Simulation summary

Compound & Case & Method & Wiberg bond index of the Si–O bond to the leaving group & q$_{IAO}$(central Si) [e] & Leaving O atom charge (IAO) [e] \\
\hline
second intermediate in the aqueous cleavage of the Si-O bond of SiF3-OSiH3 (a cluster model of SiO2) by NH2OH (by its O) & 3 further explicit waters, etchant at 1 mol/L, associative path; at this point: adduct & ωB97M-V/SMD//B3LYP-D4 & 0.67 & 2.00 & -1.01 \\